GeBi<sub>2</sub>Te<sub>4</sub> in R3m, Si<sub>Bi</sub> defect (site 2 of 2), 1 in 8 by rev-vdW-DF2 → substitution energy 0.88 eV
TaNb2WRu2 in P4mm, V substituting for Ta, 1 in 4 by SCAN (remark: doubtful: it includes the strain energy of another functional's geometry) → substitution energy 0.27 eV
ordered Ga<sub>0.5</sub>Al<sub>0.5</sub> in R-3m, Sn<sub>Al</sub> defect, 1 in 16 by MACE-MPA-0 (machine-learned potential) → substitution energy 0.42 eV
2H-tungsten(IV) sulfide in P6<sub>3</sub>/mmc, As<sub>S</sub> defect, under +2.4% of biaxial strain in the (0001) plane, 1 in 16 by rev-vdW-DF2 (remark: doubtful: it includes the strain energy of another functional's geometry) → substitution energy 2.22 eV
ordered Sc<sub>0.5</sub>In<sub>0.5</sub>N in R-3m, Hf<sub>Sc</sub> defect, 1 in 7 by PET-OMat-S (machine-learned potential) → substitution energy 0.37 eV
demicheleite-(I) (bismuth thioiodide) in Pnma, P<sub>S</sub> defect, 1 in 8 by DFT (LDA) (remark: doubtful: it includes the strain energy of another functional's geometry) → substitution energy 2.12 eV
zinc-blende AlAs in F-43m, C substituting for As, 1 in 16 by PET-OMat-S (machine-learned potential) → substitution energy 1.71 eV
InB<sub>3</sub>P<sub>2</sub>Sb<sub>2</sub> in R3m, Mg<sub>In</sub> defect, 1 in 4 by rVV10 (remark: doubtful: it includes the strain energy of another functional's geometry) → substitution energy -1.13 eV